Simulation summary

PET-OMAD-S (machine-learned potential) gives a neutral vacancy on the tin sublattice (V_Sn) (site 1 of 2) in orthorhombic Sn3PtNb12 (space group Pmmm) (vs. pure elements, 32 atoms/cell) an energy of formation of 4.07 eV.

r²SCAN+D3(BJ)-ATM gives a neutral vacancy on the copper sublattice (V_Cu) in tetragonal CuSrSi3 (space group I4mm) (vs. pure elements, 25 atoms/cell) an energy of formation of 1.68 eV.

rVV10 gives a neutral vacancy on the zirconium sublattice (V_Zr) (site 3 of 3) in trigonal Zr3SeTe5 (space group P3m1) (vs. pure elements, 36 atoms/cell) an energy of formation of 4.39 eV.

DFT (PBEsol) predicts that a neutral indium-on-aluminum antisite (In_Al) in hexagonal AlInV4C2 (space group P-6m2) (vs. pure elements, 32 atoms/cell) has an energy of formation of 0.61 eV.